compound & symmetry & functional & remark & highest Γ-point phonon frequency [1/cm] \\
\hline
K$_{6}$Ti$_{2}$O$_{7}$ & P2$_{1}$/c, #14 & HSE06 hybrid DFT & without LO-TO splitting & 833 \\